Simulation summary

When KBa₂O(PO₄) (I4/mcm) is calculated with DFT-r2SCAN, the net magnetic moment is 0.00 μB per atom.
When In₇SnCAs₇S₃₂ (P1) is calculated with r²SCAN+rVV10, the net magnetic moment is 0.00 μB per atom.
When In2Al(BO3)3 (P-3c1) is calculated with DFT-HSE06, the net magnetic moment is 0.00 μB per atom.
We ran r²SCAN+U+rVV10 on Hg₂P₂Se₆ (C2/c) and found that its net magnetic moment is 0.00 μB per atom.
When sodium lithium niobium telluride (NaLiNb₂Te₄) (Pnnm) is calculated with r²SCAN+rVV10, the net magnetic moment is 0.00 μB per atom.
When Ag₇HgMnGa₇O₈S₈ (P1) is calculated with r²SCANh (remark: the magnetic order is undecided), the net magnetic moment is 0.16 μB per atom.
When CuBeTe2 (P-3m1) is calculated with optB86b-vdW, the net magnetic moment is 0.00 μB per atom.
We ran DFT-r2SCAN on tungsten rhenium nitride (WRe₂N₃) (P4/mmm) and found that its net magnetic moment is 0.00 μB per atom.